Computed values

At the SevenNet-l3i5 (machine-learned potential) level, a (001)-oriented monoclinic Au2Pd6Pt surface in C2/m, monoclinic (15.8 Å slab) shows an E_surf of 1.1 J m⁻².
According to HSE06 hybrid DFT, a (001)-oriented tetragonal Pd4W surface in I4/m, tetragonal (5.7 Å slab) (remark: doubtful: it includes the strain energy of another functional's geometry) has an E_surf of 2.1 J m⁻².
At the HSE06 hybrid DFT level, a (11-20)-oriented hexagonal ZnCuAs surface in P6_3mc, hexagonal (8.2 Å slab) (remark: doubtful: it includes the strain energy of another functional's geometry) shows an E_surf of 0.7 J m⁻².
At the DFT-LDA level, the (100) surface of Ti2Al5 in C2/m (17.0 Å film) (remark: doubtful: it includes the strain energy of another functional's geometry) shows an E_surf of 2.0 J m⁻².